Calculated properties

## AuYC₂ [Amm2]
LDA results
remark: doubtful: it relaxed to a cell whose proportions differ from the given one's by over 8%
formation enthalpy: 0.22 eV atom⁻¹

## IrPt [R-3m]
RPA@r2SCAN results
formation enthalpy: 0.06 eV atom⁻¹

## Cu2CdSiS2TeSe [P1]
WC results
remark: doubtful: it includes the strain energy of another functional's geometry
formation enthalpy: -0.37 eV atom⁻¹

## Zr₃Zn [Pmm2]
rev-vdW-DF2 results
formation enthalpy: -0.04 eV atom⁻¹

## ReMoS₃Se [P3m1]
r2SCAN+D3(BJ) results
formation enthalpy: -0.67 eV atom⁻¹

## Heusler Co2MnTi [Fm-3m]
RPA@PBEsol results
remark: doubtful: it includes the strain energy of another functional's geometry
formation enthalpy: -0.27 eV atom⁻¹

## Sc₂HgSeTe₃ [P1]
vdW-DF2 results
formation enthalpy: -0.84 eV atom⁻¹

## Au2NiGa [P4/mmm]
PET-OMat-S (machine-learned potential) results
formation enthalpy: -0.11 eV atom⁻¹